| formula | case | functional | remark | result |
|---|---|---|---|---|
| CCCHCHCO on the (100) surface of rhodium | - | rev-vdW-DF2 | - | net Bader charge on the adsorbate -1.03 e; work function change on adsorption (one adsorbate per 1.16 nm²) -0.31 eV; highest harmonic wavenumber of the adsorbate 3032 cm-1 |
| cyclic C(CHO)CHCHCHCH adsorbed on the Ir(100) surface | - | rev-vdW-DF2 | - | net Bader charge on the adsorbate -0.47 e; work function change on adsorption (one adsorbate per 1.19 nm²) -0.86 eV; highest harmonic wavenumber of the adsorbate 3122 cm-1 |
| HCOOH on Ru(10-15) with preadsorbed ethylbenzene (1.8 molecules/nm²) | 1.69 nm² cell, PhEt: ethylbenzene | rev-vdW-DF2 | an adsorbed state may be short-lived | net Bader charge on the adsorbate -0.59 e; work function change on adsorption 0.08 eV; highest harmonic wavenumber of the adsorbate 3514 cm-1 |
| H2 adsorbed on Mo(110) precovered with 1.8 CH2CHCHCH2 per nm² | 1.12 nm² cell | rev-vdW-DF2 | the layer has a lower arrangement that the search missed | net Bader charge on the adsorbate -0.19 e; work function change on adsorption -0.06 eV; highest harmonic wavenumber of the adsorbate 2357 cm-1 |
| H2 adsorbed on the H-precovered (14.9 nm⁻²), Al/Ni-terminated NiAl(110) surface | lateral cell area: 0.94 nm² | rev-vdW-DF2 | - | net Bader charge on the adsorbate 0.00 e; work function change on adsorption -0.01 eV; highest harmonic wavenumber of the adsorbate 4286 cm-1 |
| SiH2Cl2 adsorbate on the Ni/Si-terminated NiSi(111) surface carrying 1.9 C2H5C5H4 per nm² | lateral cell area: 1.54 nm² | rev-vdW-DF2 | an adsorbed state may be short-lived | net Bader charge on the adsorbate -0.05 e; work function change on adsorption 0.06 eV; highest harmonic wavenumber of the adsorbate 2201 cm-1 |